Compound  Space group  Theory  Remark  Formation energy referenced to the Fm-3m phases of Na2O and K2O [meV atom⁻¹]
K5Na3O4  P-43m, #215  DFT-PBEsol  doubtful: the cell and its end members may not have kept one structure  61.83